First-principles data

crystal  symmetry  system  theory  remark  effective mass of electrons [mₑ]  experiment
Mo$_{2}$SSe$_{2}$Te  #11  (001) in-plane biaxial strain of +2.4%  PBE+D3(BJ)  -  0.79  -
AlGaInN$_{3}$  #156  -  PBE  -  0.14  -
AlGaAs$_{2}$  #8  -  LDA  -  0.08  -
HfZr3O8  R-3m  -  PW91  -  0.85  -
Cd$_{3}$SeTe$_{2}$  #44  (010) in-plane biaxial strain of -0.75%  PBEsol  -  0.05  -
spinel In$_{2}$CdO$_{4}$  -  (001) in-plane biaxial strain of +2.4%  PBE  -  0.14  -
CrPS$_{4}$  #12  -2.25% biaxial strain in (001), no Poisson relaxation  rev-vdW-DF2  -  1.10  -
TiBrCl  P4/nmm  -  optB86b-vdW  doubtful  1.13  -
Al5P4As  R3m  -  AM05  -  0.33  -
Pb2HgI6  P3m1  -  PBEsol  -  0.81  -
TeMoO$_{6}$  #127  -  PBEsol  doubtful: the gap is so narrow that the bands may be inverted  0.18  -
VBiCs$_{2}$O$_{4}$  #5  -  PBE+U  -  1.73  -
AlInSc$_{2}$N$_{4}$  #10  (010) in-plane biaxial strain of -1%  PBE  doubtful  0.52  -
PbTiSr$_{2}$O$_{6}$  #87  -  PBEsol  -  0.39  -
SnZrSrPbO$_{6}$  #123  -  PBE  -  0.37  -
SnHfO$_{4}$  #13  (010) in-plane biaxial strain of -2.4%  PBE  -  0.46  -
HfSi5C6  P3m1  -  GFN1-xTB (tight binding)  doubtful  7.83  -
ZrHf2SiO8  Pm  -  PBEsol  -  0.68  -
Mg$_{2}$PBr  #160  -  LDA  doubtful: the gap is so narrow that the bands may be inverted  0.14  -
NdOBr  Cmme  +1.5% uniaxial strain along [100]  PBEsol  doubtful: the gap is so narrow that the bands may be inverted  4.97  -
SnZrMg$_{4}$O$_{8}$  #10  (001) in-plane biaxial strain of +1.5%  LAK  -  0.43  -
PbSiF$_{6}$  #148  (10$\bar{1}$0) in-plane biaxial strain of -0.5%  PBEsol  -  0.86  -
Cd2SSe  I212121  +1% biaxial strain in the (001) plane  r2SCAN  -  0.12  -
InAlN2  P3m1  -  PBE  -  0.14  -
GaIn$_{3}$Se$_{2}$S$_{2}$  #156  -  PBEsol+D3(BJ)  -  0.09  -
YScInAlO6  R3  -  SCAN  -  0.46  -
TiZr$_{3}$O$_{6}$S$_{2}$  #6  -  r2SCAN  doubtful  2.87  -
Al$_{2}$Ga$_{3}$P$_{5}$  #44  -  rSCAN  doubtful  0.36  -
ZnGeCl$_{6}$  #148  -  PBEsol+D3  -  0.49  -
CdS  #186  (10$\bar{1}$0) in-plane biaxial strain of +0.5%  PBE  -  0.12  unstrained CdS (wurtzite, zincblende): electron mass = 0.21 m_e (300 K)
Pb$_{3}$ICl$_{5}$  -  2D form  revPBE  -  0.42  -
La2GeCl2  R-3m  -  LDA (VWN)  -  0.34  -